DFT results

Task: estimate the rev-vdW-DF2//r2SCAN+rVV10 result for the reaction HfCl4 → HfCl3* + Cl* at a full inhibitor layer of p-toluidine (bound by toluidine → C7H8N* + ½ H2; 2.0 per nm²) on clean W(110) (slab cell with a surface area of 1.48 nm²) (remark: not checked against measurements).
Answer: ΔE_rxn (separated reactants → adsorbed products) -0.59 eV

Q: What does optB88-vdW//rev-vdW-DF2 give for scission of surface-bound CH3C(CH2)O into surface-bound CH3CO and CH2 on Cu(111) (remark: not checked against measurements)?
A: The ΔrE for separately adsorbed species is 1.56 eV.

Q: What does r2SCAN+rVV10 give for the reaction C6H6N* + H2 → aniline + H* at a full inhibitor layer of aniline (bound by aniline → C6H6N* + ½ H2; 2.6 per nm²) on clean Mo(110) (slab cell with a surface area of 1.54 nm²) (remark: this method missed its lab check on layers' densities and losses)?
A: The ΔE_rxn (separated reactants → adsorbed products) is -0.27 eV, the reaction energy between isolated reactants and isolated products is 2.42 eV, the ΔEr for non-interacting reactants going to non-interacting products, with the surface annealed is 2.03 eV and the desorption energy of the gaseous by-product is 2.69 eV.

Q: What does optB88-vdW//rev-vdW-DF2 give for the reaction NbF2* → NbF* + F* on Si-terminated NbSi2(10-12) (remark: this method puts whole depositions too far uphill; the surface itself rearranges)?
A: The ΔrE for separately adsorbed species is -0.29 eV.

Q: What does r2SCAN+rVV10//rev-vdW-DF2 give for the surface reaction ScCl* → Sc* + Cl* on the Al/Sc-terminated Al3Sc(111) surface (remark: this method puts whole depositions too far uphill)?
A: The ΔrE for separately adsorbed species is 1.09 eV.

Q: What does HSE06-D3(BJ)//r2SCAN+rVV10 give for the reaction O-H* + MoCl5 → O-MoCl4* + HCl at a full inhibitor layer of methanesulfonic acid (bound by MeSO3H + OH* → CH3SO3* + H2O; 3.4 per nm²) on a-SiO2 (4.1 OH/nm²) (slab cell with a surface area of 1.45 nm²) (remark: not checked against measurements; one patch of a glass that a learned potential made; the slab has a lower form)?
A: The ΔE_rxn (separated reactants → adsorbed products) is 1.69 eV and the reaction energy between isolated reactants and isolated products is 1.12 eV.

Q: What does rev-vdW-DF2 on r2SCAN+rVV10 geometries give for the reaction La-O + NH3 → La-NH2 + H-O of one molecule with one La-O bond in amorphous LaAlO3 (lowest found in a search over such bonds) (remark: the same calculation in r2SCAN+rVV10 missed its lab check on reaction energies; a learned potential made the glass; the search is unsure in glasses with a metal; the attacked bond doesn't fully break)?
A: The reaction energy relative to the gas-phase molecule and the pristine glass (negative = exothermic) is -0.53 eV.

Q: What does optB88-vdW//rev-vdW-DF2 give for the elementary step C2H4* + O* → CH2CH* + OH* on Ir(111) (remark: not checked against measurements)?
A: The ΔrE for separately adsorbed species is 0.17 eV.

Task: estimate the optB88-vdW//rev-vdW-DF2 result for the reaction Al(C2H5)3F* → Al(C2H5)2F* + C2H5* on Al-terminated γ-TiAl(110) (remark: this method puts whole depositions too far uphill).
Answer: ΔrE for separately adsorbed species -0.19 eV

Q: What does rev-vdW-DF2 give for SiF3N(CH3)2* → N(CH3)2* + SiF3* over the Si-terminated (011) facet of PtSi (b < a < c) (remark: not checked against measurements)?
A: The ΔrE for separately adsorbed species is -0.80 eV.

Q: What does optB88-vdW//rev-vdW-DF2 give for the reaction SiH2F* → SiH2* + F* on Si/Ti-terminated C54-TiSi2(131) (axes a < b < c) (remark: not checked against measurements)?
A: The ΔrE for separately adsorbed species is -0.62 eV.

Task: estimate the rev-vdW-DF2//r2SCAN+rVV10 result for the reaction Mo(CO)6 → Mo(CO)5* + CO at a full inhibitor layer of ethanol (bound by EtOH + OH* → C2H5O* + H2O; 5.4 per nm²) on amorphous Al2O3 with 7.2 OH per nm² (1.11 nm² cell) (remark: not checked against measurements; a surface atom is drawn up, over an unknown barrier; one patch of a glass that a learned potential made; the slab has a lower form).
Answer: ΔE_rxn (separated reactants → adsorbed products) 2.00 eV and reaction energy between isolated reactants and isolated products 2.06 eV

Task: estimate the optB88-vdW//rev-vdW-DF2 result for the reaction CHNH* → CH* + NH* on Al-terminated Al3Ti(110) (remark: not checked against measurements).
Answer: ΔrE for separately adsorbed species -1.18 eV

Q: What does r2SCAN+rVV10 give for the etch step *RuO3 + *Cl → RuO3Cl(g) (the Ru is an adatom, and takes Cl from the terrace) on Ru(0001) with 1.0 Cl per nm² on its terrace (1.01 nm² cell) (remark: not checked against measurements; a structure isn't fully relaxed)?
A: The reaction energy with the products still adsorbed is 0.63 eV.

Task: estimate the r2SCAN+rVV10 result for the reaction N-H* + ZrCp(NMe2)3 → N-Zr(NMe2)3* + CpH (ZrCp(NMe2)3 = (cyclopentadienyl)tris(dimethylamido)zirconium) on amorphous Si3N4 surface with 4.3 NH2 nm⁻² and 4.3 NH nm⁻² (slab cell with a surface area of 1.16 nm²) (remark: not checked against measurements; includes a surface proton's move; its edge-sharing tetrahedra may be unusually reactive; one patch of a glass that a learned potential made; the slab has a lower form).
Answer: ΔE_rxn (separated reactants → adsorbed products) -0.63 eV, reaction energy between isolated reactants and isolated products -0.12 eV and desorption energy of the gaseous by-product 0.51 eV

Task: estimate the rev-vdW-DF2 result for Ti(NH)F* dissociation into TiF* and NH* on the N/Ti-terminated TiN(100) surface (remark: this method puts whole depositions too far uphill).
Answer: ΔrE for separately adsorbed species 2.40 eV

Task: estimate the HSE06-D3(BJ)//r2SCAN+rVV10 result for the etch step (*Ge)(*GeF)(*Si)SiF + F2(g) → (*Ge)(*GeF)SiF2 + *SiF (F2 breaking the Si-Si back bond) on dimerized Si0.5Ge0.5(100)-(2×1) with all dimer atoms singly capped by fluorine (Si site with initial bond lengths Si–F 1.59 Å, Si–Si 2.35 Å, Si–Ge 2.39 and 2.47 Å, cleavage of the 2.35 Å bond, 1.22 nm² surface cell) (remark: not checked against measurements; one random arrangement of the alloy).
Answer: product energy relative to the separated reactants -7.05 eV

Task: estimate the HSE06-D3(BJ)//r2SCAN+rVV10 result for the reaction SiHCl* → SiH* + Cl* (decomposition of an adsorbed fragment; the group's Cl moves to a surface Si atom that is two bonds from its site) bridging the two atoms of one dimer (Si and Si) on otherwise bare Si(001)-(2×1) (lateral cell area of 2.36 nm²) (remark: not checked against measurements).
Answer: ΔE_rxn 0.12 eV

Q: What does optB88-vdW//rev-vdW-DF2 give for the reaction CH3CH(CH3)NC(CH2)NCH(CH3)CH3* → CH3CH(CH3)NC(CH2)NC(CH3)CH3* + H* on Ni/Si-terminated NiSi(111) (remark: not checked against measurements)?
A: The ΔrE for separately adsorbed species is -0.09 eV.

Task: estimate the RPBE//rev-vdW-DF2 result for the reaction NiCp2* → Ni(cyclo[CCHCHCHCH])(Cp)* + H* on Si-terminated NiSi2(111) (remark: this method puts whole depositions too far uphill).
Answer: ΔrE for separately adsorbed species -0.49 eV

Q: What does r2SCAN+rVV10//rev-vdW-DF2 give for SiC* -> C* + Si* on Al-terminated Al3Ta(110) (remark: not checked against measurements)?
A: The ΔrE for separately adsorbed species is 1.32 eV.

Task: estimate the RPBE//rev-vdW-DF2 result for the Al(C2H5)3Cl* + CoCl* → Al(C2H5)2Cl* + Co(C2H5)Cl* step on the (110) surface of CoAl with mixed Al/Co termination (remark: this method puts whole depositions too far uphill; the program warned about an electronic state).
Answer: ΔrE for separately adsorbed species -0.73 eV

Task: estimate the r2SCAN+rVV10//rev-vdW-DF2 result for *Al(CH3)F2 → *Al(CH3)F + *F over Rh(111) (remark: this method puts whole depositions too far uphill; the slab's lower magnetic state isn't used).
Answer: ΔrE for separately adsorbed species 0.73 eV

Task: estimate the RPBE//rev-vdW-DF2 result for the reaction SiI3N(C(CH3)(NCH(CH3)2))(CH(CH3)2)* → SiI2N(C(CH3)(NCH(CH3)2))(CH(CH3)2)* + I* on Ni-terminated δ-Ni2Si(100) (axes b < a < c) (remark: not checked against measurements; a lower, chelated state may have been missed).
Answer: ΔrE for separately adsorbed species -1.90 eV

Task: estimate the rev-vdW-DF2 result for scission of surface-bound CH2CO into surface-bound CH2 and CO on Co(0001) (remark: not checked against measurements).
Answer: ΔrE for separately adsorbed species -0.62 eV

Q: What does optB88-vdW//rev-vdW-DF2 give for bond cleavage in MoO2Br2* yielding MoO2Br* and Br* on the Mo/N-terminated (001) facet of β-phase Mo2N (remark: this method puts whole depositions too far uphill)?
A: The ΔrE for separately adsorbed species is 0.11 eV.

Task: estimate the optB88-vdW//rev-vdW-DF2 result for the surface reaction Al(CH3CH(CH2)CH3)3Cl(ads) + RuCl3(ads) → Al(CH3CH(CH2)CH3)2Cl(ads) + Ru(CH3CH(CH2)CH3)Cl3(ads) on RuAl(100) with Al termination (remark: this method puts whole depositions too far uphill; a bond is so stretched that an adsorbate may be little more than its pieces).
Answer: ΔrE for separately adsorbed species -0.61 eV

Task: estimate the optB88-vdW//rev-vdW-DF2 result for the reaction SiHF* → SiF* + H* on Si-terminated tetragonal WSi2(112) (remark: not checked against measurements; the surface itself rearranges).
Answer: ΔrE for separately adsorbed species -0.03 eV

Task: estimate the HSE06-D3(BJ)//r2SCAN+rVV10 result for the reaction [C4H9S]* + MoO2Cl2 → Cl* + [C4H9S]MoO2Cl at a full inhibitor layer of butanethiol (bound by BuSH + OH* → C4H9S* + H2O; 3.3 per nm²) on amorphous HfO2 with 6.7 OH per nm² (1.19 nm² cell) (remark: not checked against measurements; in the adsorbed product the ligand only bridges to the surface; one patch of a glass that a learned potential made).
Answer: ΔE_rxn (separated reactants → adsorbed products) -0.85 eV

Q: What does HSE06-D3(BJ)//r2SCAN+rVV10 give for the reaction [C4H9O3P]H* + MoCl5 → [C4H9O3P]MoCl4* + HCl at a full inhibitor layer of butylphosphonic acid (bound by BuPO3H2 + OH* → PC4H10O3* + H2O; 4.7 per nm²) on a-Ta2O5 (4.7 OH/nm²) (slab cell with a surface area of 1.27 nm²) (remark: not checked against measurements; one patch of a glass that a learned potential made; the slab has a lower form)?
A: The reaction energy between isolated reactants and isolated products is 1.36 eV.

Q: What does rev-vdW-DF2 give for the reaction CH3OH* → CH3* + OH* on N-terminated ε-TaN(10-11) (remark: not checked against measurements)?
A: The ΔrE for separately adsorbed species is -2.12 eV.

Q: What does optB88-vdW//rev-vdW-DF2 give for the reaction Zr(CH2)* → Zr* + CH2* on Si-terminated ZrSi2(021) (axes c < a < b) (remark: this method puts whole depositions too far uphill)?
A: The ΔrE for separately adsorbed species is -0.11 eV.